Q: What does transition-state theory on r2SCAN+rVV10 (no better than guessing on published processes) give for the initial uptake of WCl5 after the inhibitor bis(dimethylamino)dimethylsilane (100 Pa; a layer with a one-molecule gap in each cell wherever it stays) on bare W(110) against amorphous Si3N4 having 4.3 NH2 and 4.3 NH sites per nm² (precursor at 10 Pa) (remark: this method missed its lab check on sticking probabilities; first steps on ideal surfaces, not a film's selectivity; one patch of a glass that a learned potential made; the slab has a lower form; this approach missed its lab check on selectivity; uptake on W(110) may be too high)?
A: The log10 of the uptake rate on W(110) over that on Si3N4 (250 °C) is 0.0 and the log10 of the uptake rate on W(110) over that on Si3N4 (400 °C) is 0.0.